First-principles data

Formula & Space group & Functional & Remark & net spin moment [μ_B/atom] \\
\hline
KBC5 & Amm2 & DFT-HSE06 & - & 0.0 \\
ScAlTeO6 & P-31c & DFT-r2SCAN & - & 0.0 \\
Ba2LaTaO6 & P2_1/c & DFT-HSE06 & - & 0.0 \\
MgSnVO3F3 & P2_1 & DFT-r2SCAN & the magnetic order is undecided & 0.2 \\
Zn5(NH3)2(NO3)2(OH)8 & C2/m & r2SCAN+rVV10 & - & 0.0 \\
Cd3Ge2Te3Se2 & R3m & r2SCAN+rVV10 & - & 0.0 \\
NiGeO3 & P2_1/c & r2SCAN+U & - & 0.0 \\
ZnPt2O5 & Cc & DFT-HSE06 & - & 0.0 \\
Sc8O7 & P4_332 & DFT-r2SCAN & - & 0.0 \\
Y3InBi4 & Pm-3m & DFT-r2SCAN & - & 0.0 \\
Cu7TlS & P4/nmm & r2SCAN+rVV10 & - & 0.0 \\
Cs2Ni2W3O12 & C2/c & r2SCAN+U & - & 0.0 \\
NaAuS & C2/m & DFT-r2SCAN & - & 0.0 \\
Ca2PdSi & P21/m & DFT-r2SCAN & - & 0.0 \\
KCoMn2O6 & C2/m & r2SCAN+U & - & 0.0 \\
InAsTe3 & R3m & HSEsol & - & 0.0 \\